First-principles data

NbLiO₃(101̄1) (space group R3c), stepped LiNbO₃-type slab, thickness 16.9 Å, lateral cell 5.50 × 9.11 Å with 94° between the cell vectors by DFT-r2SCAN (remark: may depend on the slab's thickness; the slab may have begun to change phase, so it may depend on the thickness; on a k-mesh that may miss the band edges) -> calculated band gap of the slab (with its surface states) 3.16 eV
clean Si(100)-p(2×2) buckled-dimer surface after addition of 5.1 HBr per nm², recoil ejection of SiH2 from the surface, center-of-mass impulse on SiH₂ along the outward normal, with its Si atom 2.05 Å below the highest atom and 2 Si-Si bonds to the substrate, cell area 1.18 nm², T = 0 K by DFT-r2SCAN (remark: on a coarse k-mesh that may miss the band edges) -> calculated band gap of the slab (before the kick) 1.68 eV